DFT results

When the etch step Br2(g) → Br and Br, at the surface (Br2 breaking its Br-Br bond) on unmodified anatase TiO2(001) (cell area 1.28 nm²) is calculated with r²SCAN+rVV10 (remark: not checked against measurements), the binding energy of the reactant on the surface before reaction (negative if bound) is -1.03 eV.
When an In atom (bonded to 6 O; 3.97 Å from the defect) at an O vacancy holding one H (charge -1; as H on metal; the missing O was bonded to 2 In, 1 Ga and 1 Zn; nearest metals In at 1.5 Å, In at 1.8 Å, In at 2.6 Å, In at 2.8 Å and Ga at 3.4 Å) in a-InGaZnO (In:Ga:Zn = 2:3:1) is calculated with r²SCAN (remark: such values missed their lab check, which had only other elements; a learned potential made the glass; metals trap two of the electrons, and in HSE06 such forms are almost never as stable as charge +1), the ¹¹⁵In quadrupolar coupling constant C_Q is 234 MHz and the quadrupolar asymmetry is 0.80.
We ran LDA on vacancy-compensated B-doped HfO2 in the antipolar Pbca structure, 6.25% B on cation sites, 1.56% V_O on O sites (cell and ions relaxed to zero stress, single Hf30B2O63 SQS cell) (remark: not checked against measurements) and found that its smallest pseudocubic lattice constant is 4.981 angstrom, its intermediate axis length of the pseudocubic unit cell is 4.983 angstrom and its largest of the three pseudocubic cell lengths is 5.159 angstrom.
We ran GGA-PBEsol on the step along [1-10] on the (110) surface of Mo (space group Im-3m) (unreconstructed, one layer high) (remark: not checked against measurements; not resolved from the numerical error) and found that its prefactor A of the repulsive energy per unit length A/w² between steps a distance w apart is -312 meV Å.
When the N dopant at the O site of amorphous In-Zn-O with cation ratio In:Zn = 1:5 (O site originally coordinated by four Zn atoms at 1.93, 1.99, 2.04 and 2.07 Å) is calculated with HSE06 (remark: a learned potential made the glass; not checked against measurements, and a related check on crystals missed; one site in one model), the reaction energy for filling the oxygen vacancy with ½N2 (charge state 0 → -1, Fermi level at the CBM, negative if favorable) is 0.93 eV and the reaction energy for filling the oxygen vacancy with ½N2 (charge state +2 → -1, Fermi level at the CBM, negative if favorable) is 1.80 eV.
When a B-site vacancy (V_B) in h-BN (space group P63/mmc) (at the measured lattice, charge -2, spin 1/2, about Cs symmetry, nucleus: N with 2 B at 1.39 to 1.40 Å, with the most spin, mean of 2 alike) is calculated with r²SCAN on HSE06 geometries, the Voronoi atomic spin population ρ is 0.442 electrons.
We ran r²SCAN ΔSCF on r²SCAN+rVV10 geometries on a surface Hf atom (bonded to 6 O, and to N of the adsorbate; 1.7 Å below the adsorbate-free surface's top heavy atom; one of 2 alike) beside intact adsorbed Zr(NMe2)4 on OH-terminated m-HfO2(-111) (terminal OH: 2.3 nm⁻², bridging OH: 2.3 nm⁻²) (adsorbed at an areal density of 0.76/nm²) (remark: its lab check passed, but had no case like this; its calibration, in a metal, may not carry over; at best metastable, as a reacted form is lower; less sure for a transition metal in a compound) and found that its BE(Hf 4f7/2) relative to E_vac of the surface prior to adsorption (single-line experimental calibration) is 21.27 eV.
We ran r²SCAN on the F dopant at the O site of amorphous In-Ga-O with cation ratio In:Ga = 3:1 (at E_F = E_CBM, against ½F2 and ½O2) (remark: a learned potential made the glass; not checked against measurements; some sites trap no further electrons; some of its traps are shallow in r2SCAN, and may ionise in a larger cell) and found that its root-mean-square deviation of the formation energy from its site average, charge -1 is 0.71 eV.
When a free-standing (011) film of 8 cation layers cut from polar orthorhombic (Pca21) Hf0.5Zr0.5O2 (polar axis c, Hf and Zr in alternate planes, with 3 NH3 taken up on each face per 37 Å² cell) is calculated with one-shot HSE06 on r²SCAN+rVV10 orbitals and geometries (remark: this method missed its lab check; some molecules are loosely bound and turn easily; sensitive to the arrangement of H; the k-mesh can miss a band edge), the bulk-referenced ionization potential of the positively polarized surface is 5.58 eV and the bulk-referenced ionization potential of the negatively polarized surface is 6.51 eV.
When SOCl2 adsorbed on bare Co(0001) (coverage 1.19 per nm², reacted: split into S (on Co), O (on Co) and 2 × Cl (on Co), 1 S-O and 2 S-Cl bonds opened) is calculated with vdW-DF2, the shortest S-Co bond length between adsorbate and surface is 2.23 angstrom.
We ran HSE06 on interstitial H near the interface of HfO2 on In-terminated InP(001) (0.1 Å into the amorphous HfO2 from interface 2, the lower cation-terminated (001) face of InP against HfO2, bonded to 1 O at charge +1, bonded to 1 O at charge -1) (remark: one site in one model; a metastable level; includes a wider rearrangement of the stack; the H stays a proton, with its electrons on the stack's own atoms; this method missed its lab check) and found that its ε(0/-1) − E_VBM, InP is 1.10 eV, its trap level (0/-1) below E_C of InP is 0.22 eV, its thermodynamic transition level ε(0/-1) relative to the valence band maximum of amorphous HfO2 is 2.64 eV and its conduction band minimum of amorphous HfO2 minus the (0/-1) charge transition level is 2.92 eV.
We ran HSE06+D3(BJ)//r²SCAN+rVV10 on Mo_2 on hydroxylated α-Al2O3(0001) (15.3 bridging OH nm⁻²) (minimum-energy configuration found, non-reacted with the surface) (remark: the same calculation in r2SCAN+rVV10 missed its lab check; rests on an intact structure that is metastable against reacting with the surface) and found that its E_b/n relative to isolated adatoms (positive = attractive) is 1.26 eV and its detachment energy of one atom to an isolated adatom is 2.51 eV.